With optB88-vdW//rev-vdW-DF2, we obtain for CH<sub>3</sub>C(N)NC(CH<sub>2</sub>)CHO on the (111) surface of copper (remark: the same calculation in rev-vdW-DF2 missed its lab check) a formation energy referenced to gas-phase CH<sub>4</sub>, H<sub>2</sub>O, NH<sub>3</sub> and H<sub>2</sub> of 7.33 eV.

Calculations on a Li<sub>Ge</sub> center in α-germanium (charge state -3, Li relaxed off-center, resembling an interstitial–vacancy pair, free-carrier scattering neglected) with r2SCAN + T-matrix and Boltzmann transport (remark: this method missed its lab check on dopants that give free carriers; rough, as it's largely extrapolated to long waves; rough, as its electronic state depends on the k-points; rough, as an atom is too loosely held to be harmonic; sensitive to a small gap between the defect's levels) yield a 300 K lattice thermal conductivity at a defect density of 1E21 cm-3 of 6.77 W/(m·K).

Calculations on SiH<sub>4</sub> on F/H-terminated GaN(10-10) (one F atop every surface Ga, one H atop every surface N) (intact molecule, surface coverage 1.01 nm^-2) with r2SCAN+rVV10 yield a Bader net charge on the adsorbed molecule or its fragments of 0.03 e and a vacuum level shift upon adsorption of -0.24 eV.

With r2SCAN+rVV10 with PBEsol's Born charges and ε∞, we obtain for the rutile phase of TiO<sub>2</sub> ((101) film strained 25% of the way to the lattice of WO2, space group P1, the ideal rutile cell's axes, single domain at 0 K and fixed strain) (remark: this method missed its lab check; its symmetry isn't settled; undoped rutile TiO2 comes out much too soft) a cross-plane relative permittivity ε<sub>r</sub> from the D–E chord between ±1 MV/cm of 317, a through-thickness polarization induced by a 1 MV/cm field (polarity with the weaker response) of 27.91 μC/cm2 and an out-of-plane W<sub>st</sub> at 1 MV/cm (stiffer field polarity) of 12.21 J/cm³.